{"compound": "HfOs4Zn2Ge", "space_group": "P4/mmm", "method": "MACE-MPA-0 (machine-learned potential)", "remark": "without LO-TO splitting", "maximum zone-center phonon frequency (no LO-TO splitting) [cm^-1]": 232}